Calculated properties

r2SCAN meta-GGA run on YScO₂F₂ [P2₁, No. 4] finished: density = 4.40 g/cm³, cohesive energy = 6.72 eV/atom
r²SCAN+rVV10 run on BaMnSnBi [I4/mmm, No. 139] finished: density = 6.81 g/cm³, energy above competing phases = 81 meV/atom, cohesive energy = 3.46 eV/atom, states at Fermi level = 0.32 per eV per atom
r²SCAN+rVV10 run on Te [Pm3̄m, No. 221], spin-restricted finished: density = 6.64 g/cm³, cohesive energy = 2.44 eV/atom, states at Fermi level = 0.54 per eV per atom [measured: Te (P3121): cohesive energy 46 kcal/mol (heat of sublimation); Te (hexagonal chains, P3121): density 6.25 g/cm³ (298 K)]
r2SCAN meta-GGA run on MoRe₃ [P6₃/mmc, No. 194] finished: density = 18.17 g/cm³, cohesive energy = 6.92 eV/atom, states at Fermi level = 1.065 per eV per atom
r2SCAN meta-GGA run on Au [P3̄c1, No. 165] finished: density = 18.42 g/cm³, energy above competing phases = 21 meV/atom, cohesive energy = 3.40 eV/atom, states at Fermi level = 0.29 per eV per atom [measured: Au (Fm-3m): cohesive energy 368.2 kJ/mol; Au (fc cubic, Fm-3m): density 19.3 g/cm³ (293 K)]
r2SCAN meta-GGA run on Rb₂ZnAlAs₂Br [Cmme, No. 67] finished: density = 4.21 g/cm³, energy above competing phases = -1 meV/atom, cohesive energy = 2.96 eV/atom
BEEF-vdW run on AlTiTaO₆ [P4₂nm, No. 102] finished: density = 6.11 g/cm³
r2SCAN meta-GGA run on Rb8AuIn11 [P63/m] finished: density = 4.40 g/cm³, energy above competing phases = 0 meV/atom, cohesive energy = 2.07 eV/atom
r2SCAN meta-GGA run on Y₂ThGe₄Si₈O₄ [R3̄m, No. 166] finished: density = 4.59 g/cm³, energy above competing phases = 12 meV/atom, cohesive energy = 5.53 eV/atom
r²SCAN+U run on MgCo₂TiO₆ [R3, No. 146] finished: density = 5.13 g/cm³, energy above competing phases = 83 meV/atom
r²SCAN+U run on CsCuF₃ [I4/mcm, No. 140] finished: density = 5.19 g/cm³, energy above competing phases = 4 meV/atom
r2SCAN meta-GGA run on Zr₂TiB₆ [Pbam, No. 55] finished: density = 5.48 g/cm³, energy above competing phases = 168 meV/atom, cohesive energy = 6.83 eV/atom, states at Fermi level = 0.15 per eV per atom
r2SCAN meta-GGA run on GaAl3As4 [P63mc] finished: density = 4.09 g/cm³, energy above competing phases = 10 meV/atom, cohesive energy = 3.71 eV/atom
r2SCAN meta-GGA run on Cs₂CuNbTe₄ [Pca2₁, No. 29] finished: density = 4.69 g/cm³, energy above competing phases = 22 meV/atom, cohesive energy = 3.43 eV/atom
r²SCAN+rVV10 run on GeOsS [P212121] finished: density = 10.23 g/cm³, energy above competing phases = 17 meV/atom, cohesive energy = 5.56 eV/atom
r2SCAN meta-GGA run on V₆IrSi [P4̄m2, No. 115] finished: density = 8.32 g/cm³, energy above competing phases = 4 meV/atom, cohesive energy = 5.51 eV/atom, states at Fermi level = 0.88 per eV per atom
r2SCAN meta-GGA run on Li2Zr3N4 [R-3m] finished: density = 5.88 g/cm³, energy above competing phases = 177 meV/atom, cohesive energy = 5.80 eV/atom, states at Fermi level = 0.15 per eV per atom
r2SCAN meta-GGA run on Ag₃Ru₄Te₈SeCl [Pmn2₁, No. 31] finished: density = 7.91 g/cm³, energy above competing phases = 60 meV/atom, cohesive energy = 3.61 eV/atom, states at Fermi level = 0.03 per eV per atom
r2SCAN meta-GGA run on ReRuB₄ [Pmma, No. 51] finished: density = 10.22 g/cm³, energy above competing phases = 8 meV/atom, cohesive energy = 6.78 eV/atom, states at Fermi level = 0.16 per eV per atom
r2SCAN meta-GGA run on Bi₃SbAs₂ [Cm, No. 8] finished: density = 8.19 g/cm³, energy above competing phases = 12 meV/atom, cohesive energy = 2.53 eV/atom, states at Fermi level = 0.017 per eV per atom
r2SCAN meta-GGA run on TaTcSi [P6̄2m, No. 189] finished: density = 11.62 g/cm³, energy above competing phases = -59 meV/atom, cohesive energy = 6.95 eV/atom, states at Fermi level = 0.68 per eV per atom
r2SCAN meta-GGA run on BeGa₂O₄ [R3̄, No. 148] finished: density = 4.51 g/cm³, energy above competing phases = 16 meV/atom, cohesive energy = 5.27 eV/atom
GGA-PBEsol run on half-Heusler MgCuSn finished: density = 5.89 g/cm³, states at Fermi level = 0.33 per eV per atom
r²SCAN+rVV10 run on ZnSeO₃ [Pnma, No. 62] finished: density = 5.67 g/cm³, energy above competing phases = 23 meV/atom, cohesive energy = 3.80 eV/atom [measured: ZnSeO3 (orthorhombic): density 4.75 g/cm³ (calculated from X-ray cell)]
r2SCAN meta-GGA run on Cd2Ge3TeS5 [Cc] finished: density = 4.12 g/cm³, energy above competing phases = 93 meV/atom, cohesive energy = 3.17 eV/atom
r²SCAN+rVV10 run on Pb₄HfSn₃O₁₂ [R3, No. 146] finished: density = 7.87 g/cm³, energy above competing phases = 57 meV/atom, cohesive energy = 5.11 eV/atom
r2SCAN meta-GGA run on DyLuIrAu [F4̄3m, No. 216] finished: density = 14.65 g/cm³, energy above competing phases = 65 meV/atom, states at Fermi level = 0.49 per eV per atom
r2SCAN meta-GGA run on Re₆RuOs [P3̄m1, No. 164] finished: density = 20.23 g/cm³, energy above competing phases = 0 meV/atom, states at Fermi level = 0.66 per eV per atom
r2SCAN meta-GGA run on BaZnCl₂F₂ [Cmc2₁, No. 36] finished: density = 4.33 g/cm³, energy above competing phases = 90 meV/atom, cohesive energy = 4.03 eV/atom
r²SCAN+rVV10 run on SnO [P31c, No. 159] finished: density = 6.32 g/cm³, energy above competing phases = 142 meV/atom, cohesive energy = 4.48 eV/atom [measured: SnO (P4/nmm): cohesive energy 4.32 eV per atom (heats of formation); SnO (tetragonal, P4/nmm): density 6.45 g/cm³ (298 K)]
r2SCAN meta-GGA run on Ca3Al2Si3O12 [Ia-3d] finished: density = 3.60 g/cm³, energy above competing phases = -28 meV/atom, cohesive energy = 6.39 eV/atom [measured: density 3.53 g/cm³ (grossularite garnet, specific gravity of mineral)]
r²SCAN+rVV10 run on CaSnGe₂Se₄ [P4̄m2, No. 115] finished: density = 5.18 g/cm³, energy above competing phases = 70 meV/atom, cohesive energy = 3.82 eV/atom, states at Fermi level = 0.00 per eV per atom